DFT results

| formula | space group | case | theory | remark | result |
|---|---|---|---|---|---|
| YIn2AlN4 | P4/mmm, tetragonal | - | DFT-HSE06 | - | computed smallest direct gap 1.414 eV |
| VZr3S7Se | P3m1, trigonal | - | PBEsol+DMFT | - | largest lasting moment of a d shell in the paramagnet 1.153 μB; largest instantaneous moment of a d shell 1.978 μB; mass enhancement of the quasiparticles 2.083 |
| Sn6Cd2TeSe7 | I4/mmm, tetragonal | - | PET-OMAD-S (machine-learned potential) | - | shear modulus (Hill average) 22.08 GPa; Young's modulus (Hill average) 58.37 GPa; elastic constant C11 125.6 GPa; elastic constant C12 18.57 GPa; elastic constant C13 21.86 GPa; elastic constant C33 115.4 GPa |
| As2SSe2 | R-3m, rhombohedral | +2.4% [11-20] uniaxial strain, lateral dimensions fixed | LAK | - | hole mass (harmonic mean over directions) 0.401 m_e |
| MnAgGa2 | P4/mmm, tetragonal | - | MS-B86bl | - | computed band gap 0.0 eV |
| NaCaIrH6 | P4/nmm | +1.6% biaxial strain in the (001) plane, other dimensions held | DFT-r2SCAN | - | energy relative to the unstrained cell 1.588 meV/atom; mean in-plane stress, positive in tension 1.679 GPa |
| Y3TaO7 | Cmcm, orthorhombic | under biaxial strain of -2% in the (010) plane | DFT-r2SCAN | doubtful | mean electron mass 1.02 electron masses |
| Cu3Au-type Ni3In | - | shear strain of +3.6% between the [110] and [001] directions | WC | - | density of states within about 0.2 eV of the Fermi level 1.183 states/eV per atom; mean Fermi velocity 2.141 10⁵ m/s; spin polarisation near the Fermi level -29.81 %; largest spin moment on one atom 0.178 μB |
| HfNbS4 | P-3m1 | +2.4% uniaxial strain along [1-100], other dimensions held | rVV10 | - | density of states within about 0.4 eV of the Fermi level 0.392 states/eV per atom; energy relative to the unstrained cell 5.261 meV/atom; uniaxial stress, positive in tension 3.225 GPa |
| Nb5Ir7 | Pmm2, orthorhombic | under biaxial strain of +3.6% in the (001) plane | DFT (LDA) | - | density of states within about 0.4 eV of the Fermi level 0.807 states/eV per atom |
| Cs2TlCl5 | I4mm, tetragonal | - | B3PW91 | - | onset of strong absorption (10 per μm) 4.384 eV; reflectance at 589 nm 6.798 %; refractive index at 589 nm 1.705; extinction coefficient at 589 nm 0.000; refractive index at 193 nm 2.142; extinction coefficient at 193 nm 0.644 |
| C5H6N2O5 | P-1 | at 2 GPa | rVV10 | doubtful | mean electron mass 3.61 electron masses |
| Cs2CuAsCl6 | Fm-3m, cubic | - | DFT-PBEsol | - | energy of formation -1.3 eV per atom |
| SbAlCl6 | C2/m, monoclinic | +1% biaxial strain in (010), no Poisson relaxation | rev-vdW-DF2 | - | computed smallest direct gap 3.210 eV |
| Pb2CSn | Ama2 | - | DFT-r2SCAN | - | density of states within about 0.2 eV of the Fermi level 0.299 states/eV per atom |
| YMgAl4 | F-43m, cubic | - | mBEEF | - | volume 19 Å³ per atom |